DFT results

a-(Zr0.73Hf0.19Si0.08)O2; r²SCAN+rVV10 (remark: a learned potential made the glass); density 6.00 g/cm³
amorphous germanium-tellurium-sulfur (23 at.% Ge, 9.2 at.% Te and 67.8 at.% S); a learned potential; density 2.722 g/cm³; number density 32.632 atoms/nm³; mean coordination 2.477
a-(Si0.57Ge0.43)O2; r²SCAN+rVV10 (remark: a learned potential made the glass); density 2.796 g/cm³; Young's modulus 56.073 GPa; mean coordination of the cations 4.010; mean bond length 1.676 Å; formation energy -2.431 eV/atom
amorphous germanium-tellurium (39 at.% Ge and 61 at.% Te); r²SCAN+rVV10 (remark: a learned potential made the glass); density 5.52 g/cm³
amorphous gallium-germanium-arsenic-selenium (29 at.% Ga, 11 at.% Ge, 21 at.% As and 39 at.% Se); r²SCAN+rVV10 (remark: a learned potential made the glass); density 4.87 g/cm³
amorphous Al66Ta20Hf14 oxide; r²SCAN+rVV10 (remark: a learned potential made the glass); density 5.618 g/cm³; Young's modulus 156.204 GPa; mean coordination of the cations 5.184; mean bond length 1.906 Å; formation energy -3.259 eV/atom
amorphous germanium-arsenic-selenium-sulfur (10 at.% Ge, 15 at.% As, 69 at.% Se and 6 at.% S); r²SCAN+rVV10 (remark: a learned potential made the glass); density 4.148 g/cm³; Young's modulus 13.740 GPa; mean coordination 2.350; mean bond length 2.376 Å; formation energy -0.060 eV/atom
amorphous Hf51Al49 oxynitride with 34% N; r²SCAN+rVV10 (remark: a learned potential made the glass); density 7.10 g/cm³